[r2SCAN meta-GGA] Si: the Si(001) surface with 1 Ga and 3 H added, structure e6d8ba: energy referenced to the starting point = -1.06 eV